First-principles data

## KPbIrH6 [P3m1]
HSE06 results
calculated band gap: 2.75 eV